DFT results

We ran r²SCAN on CaYAlGeO6 (P21) and found that its formation energy from the elements is -3.1 eV per atom.
We ran r2SCAN+rVV10 on SrHfSiO5 (C2/c) and found that its density is 5.88 g/cm^3, its energy relative to competing phases is 9 meV/atom and its atomization energy per atom is 6.97 eV per atom.